r2SCAN predicts that Ga4AgSc [#71] has an E_f of -0.26 eV per atom.
r2SCAN shifted to the HSE06 gap predicts that PuSc2AgO8 [#12] has a refractive index at 589 nm in a direction 27° from the a axis of 2.26, a refractive index (589 nm, 33° from c) of 2.69 and a refractive index n_b at 589 nm of 2.90.
r2SCAN+U gives Na5UO5 [C2/m] an electron effective mass m_n* (density of states) of 0.78 m0, an effective DOS N_c (T = 300 K) of 1.7e+19 per cm³, an energy of the next same-spin conduction band above the lowest conduction band of 0.85 eV, a m*_DOS,h of 34 m0, a N_v at 300 K of 4.9e+21 per cm³ and an energy separation to the next valence band of the same spin of 1.25 eV.
r2SCAN gives CoVZr [#38] a zirconium 4d occupation number per atom of 3.2, an occupied Zr 4d band center relative to the Fermi level of -1.89 eV, a vanadium 3d occupation number per atom of 4.0, an occupied V 3d band center relative to the Fermi level of -1.49 eV, a cobalt 3d occupation number per atom of 7.8 and an occupied Co 3d band center relative to the Fermi level of -2.29 eV.
r2SCAN predicts that Cu3Y5 [#123] has a real part ε_1 of the complex permittivity for 633 nm light of -6.2 and an ε″(633 nm) of 12.
r2SCAN+rVV10 shifted to the HSE06 gap predicts that FrLiMgTe2 [I-4m2] has a static refractive index n(0) of 2.22, a high-frequency dielectric constant of 4.95, an index of refraction n for 589 nm light of 2.36, a long-wavelength birefringence of 0.015, a birefringence at a wavelength of 589 nm of 0.017 and a V-number of 12.
r2SCAN predicts that AuAg2SiS4 [#121] has a ħω_p of 2.05 eV, a Fermi velocity v_F (rms) of 2.15 ×10⁵ m/s, a bulk resistivity × electron mean free path of 26.5 ×10⁻¹⁶ Ω m², a min. plasma freq. of 1.26 eV, a maximum plasma frequency of 2.35 eV and a resistivity–mean free path product along the best axis of 20.3 ×10⁻¹⁶ Ω m².
r2SCAN gives ZrCrKS4 [#6] a stiffness matrix element C44 of 14.7 GPa, a stiffness matrix element C55 of 7.6 GPa, a stiffness matrix element C66 of 36.9 GPa, a stiffness matrix element C15 of 0.1 GPa, a stiffness matrix element C25 of -1.4 GPa and a stiffness matrix element C35 of -1.6 GPa.
r2SCAN+U+rVV10 predicts that Co2TlRbBr6 [#15] has an abs(m_spin) on Co (SOC) of 2.58 Bohr magnetons.
r2SCAN gives AuZrMg [#189] a V_zz(Mg) of 0.22 ×10²¹ V/m², an asymmetry parameter of the electric field gradient at Mg of 0.19, a magnitude of C_Q(Mg) of 1.07 MHz, a maximum magnesium nuclear quadrupole resonance (NQR) frequency of 0.320 MHz, a V_zz(Zr) of 5.62 ×10²¹ V/m² and an asymmetry parameter of the electric field gradient at Zr of 0.81.
HSE06 gives hexahydroborite (Ca[B(OH)4]2·2H2O) a theoretical energy band gap of 7.52 eV.
r2SCAN+rVV10 shifted to the HSE06 gap gives SrLaPSe [R3m] a static refractive index n(0) of 2.71, a high-frequency dielectric constant of 7.33, an index of refraction n for 589 nm light of 3.37, a long-wavelength birefringence of 0.101, a birefringence at a wavelength of 589 nm of 0.014 and a direct-transition absorption onset at α = 1 × 10⁴ cm⁻¹ of 1.86 eV.
r2SCAN gives Ru6Zr5Sb [#71] an interband contribution to ε_2 at 3 eV of 22 and an interband contribution to ε_2 at 5 eV of 16.
r2SCAN gives ZnPtNiZr [#216] an interband contribution to ε_2 at 3 eV of 12 and an interband contribution to ε_2 at 5 eV of 11.
r2SCAN shifted to the HSE06 gap gives CdTl2F8 [#12] a static refractive index n(0) of 1.63, a high-frequency dielectric constant of 2.65, an index of refraction n for 589 nm light of 1.65, a long-wavelength birefringence of 0.078, a birefringence at a wavelength of 589 nm of 0.085 and a V-number of 31.
r2SCAN + spin-orbit coupling gives HgCeF6 [#225] a r²SCAN bandgap including SOC of 2.18 eV.